Simulation summary

With HSE06, we obtain for Hf3Pt (Cmcm) (on the lattice of Hf3Co) a near-Fermi-level density of states (DOS, window half-width ≈ 0.2 eV) of 0.731 states/eV per atom.

Calculations on monoclinic Co2 Fe1 Ni2 Pt4 (Cm) with PBEsol yield an average volume per atom of 12.7 Å³/atom.